Computed values

Formula, Functional, Remark, Electronic reaction energy [eV], Reaction free energy with each gas at 1 bar (200 °C) [eV], Reaction free energy with each gas at 1 bar (300 °C) [eV], Reaction free energy with each gas at 1 bar (400 °C) [eV]
the reaction Mo((CH3)3CN)2Cl2(g) + 2/3 BH3(g) → Mo(s) + 2 CH3C(CH2)CH3(g) + 2/3 BCl3(g) + 2 H2(g) + N2(g), RPBE//rev-vdW-DF2, "this method missed its lab check, putting depositions too far uphill", 0.70, -2.47, -3.03, -3.60